CoAuCu4Sn6 (P-3m1), under 20 GPa pressure; DFT-r2SCAN; D(E) averaged from about 0.4 eV below to about 0.4 eV above E_F: 0.324 states/eV per atom
ordered BaSn0.75Ge2.25 (Cm), -1.6% strain applied along the [001] axis; DFT-HSE06; average volume per atom: 26.2 Å^3/atom